[DD-PBE0 on HSE06 geometries] wurtzite gallium mononitride, Ag interstitial (Ag_i), charge +2, spin 1/2, about Cs symmetry, nucleus: Ag with 5 N at 2.07 to 2.45 Å and 5 Ga at 2.35 to 2.57 Å, part of the defect, 2.07 Å from the atom with the most spin (remark: transition-metal guests' couplings missed their lab check; the orbital term is left out, and may be large): isotropic ¹⁰⁷Ag hf constant = -24.2 MHz, anisotropic ¹⁰⁷Ag hyperfine constant b (A∥ = a + 2b) = -16.0 MHz
[DD-PBE0 on HSE06 geometries] wurtzite ZnO (P63mc), Ag on Zn's site next to a vacancy of O, charge +2, spin 1/2, about Cs symmetry, nucleus: Ag with 3 O at 2.04 to 2.13 Å, part of the defect and with the most spin (remark: transition-metal guests' couplings missed their lab check; the orbital term is left out, and may be large): isotropic ¹⁰⁷Ag hf constant = 87.1 MHz, anisotropic ¹⁰⁷Ag hyperfine constant b (A∥ = a + 2b) = 26.9 MHz